Within DD-RSH-CAM with spin-orbit coupling, beta-CsBiS2 (P21/c) is found to have a computed band gap E_g of 2.68 eV. In the lab, it shows a band gap of 1.43 eV (β, CsSbS2 type).